Calculated properties

Compound & Case & Method & Remark & Energy of the unreacted molecule adjacent to the bond vs. the isolated molecule and guest-free glass [eV] \\
\hline
amorphous WO3 & reaction W-O + H2O → W-OH + H-O of one molecule with one W-O bond, at one 1.94 Å bond picked as typical, with the attacked W bonded to 6 O, and the leaving O to 2 W at an angle of 121° to the bond & r2SCAN on r2SCAN+rVV10 geometries & not checked against measurements; a learned potential made the glass; other bonds change too; its cells are open ones, with large voids; the search is unsure in glasses with a metal & -0.80 \\
Si$_4$O$_5$N$_2$ in non-crystalline form & reaction Si-N + HBr → Si-Br + H-N of one molecule with one Si-N bond, one representative 1.73 Å bond, attacked Si coordinated by 2 O and 2 N, leaving N by 3 Si at 107° and 129° to that bond & r2SCAN on r2SCAN+rVV10 geometries & not checked against measurements; a learned potential made the glass & -0.10 \\
amorphous InGaZnO4 & reaction In-O + H2 → In-H + H-O of one molecule with one In-O bond, at one 2.26 Å bond picked as typical, with the attacked In bonded to 6 O, and the leaving O to 2 Zn and 2 In at angles of 90°, 99° and 132° to the bond & PBE0-D3(BJ) on r2SCAN+rVV10 geometries & not checked against measurements; a learned potential made the glass; the search is unsure in glasses with a metal & 0.85 \\
amorphous MgSiO3 & reaction Mg-O + NH3 → Mg-NH2 + H-O of one molecule with one Mg-O bond, at one 1.97 Å bond picked for a low transition state, with the attacked Mg bonded to 4 O, and the leaving O to 1 Si and 2 Mg at angles of 91° and 141° to the bond & r2SCAN+rVV10 & not checked against measurements; a learned potential made the glass; other bonds change too; the search is unsure in glasses with a metal & -0.98 \\
Zr$_2$Al$_2$O$_7$ in non-crystalline form & reaction Al-O + H2 → Al-H + H-O of one molecule with one Al-O bond, for one 1.86 Å Al–O bond chosen for a low-energy transition state, attacked Al bonded to 5 O, leaving O bonded to 2 Al and 2 Zr at 90°, 132° and 140° to that bond & rev-vdW-DF2 on r2SCAN+rVV10 geometries & not checked against measurements; a learned potential made the glass; the search is unsure in glasses with a metal & 1.02 \\
La$_2$O$_3$ in non-crystalline form & reaction La-O + H2 → La-H + H-O of one molecule with one La-O bond, single site chosen for a low-energy TS and product: bond length 2.39 Å, La under attack bound to 6 O, departing O bound to 3 La with angles of 105° and 106° to that bond & r2SCAN on r2SCAN+rVV10 geometries & not checked against measurements; a learned potential made the glass; the search is unsure in glasses with a metal & 0.21 \\
amorphous Al2SiO5 & reaction Al-O + NH3 → Al-NH2 + H-O of one molecule with one Al-O bond, at one 1.7 Å bond picked for a low transition state, with the attacked Al bonded to 4 O, and the leaving O to 2 Al at an angle of 126° to the bond & rev-vdW-DF2 on r2SCAN+rVV10 geometries & not checked against measurements; a learned potential made the glass; other bonds change too; the search is unsure in glasses with a metal & -0.75 \\
amorphous HfSiO4 & reaction Si-O + NH3 → Si-NH2 + H-O of one molecule with one Si-O bond, at one 1.62 Å bond picked as typical, with the attacked Si bonded to 4 O, and the leaving O to 2 Si at an angle of 133° to the bond & PBE0-D3(BJ) on r2SCAN+rVV10 geometries & not checked against measurements; a learned potential made the glass; other bonds change too; the search is unsure in glasses with a metal & -0.63 \\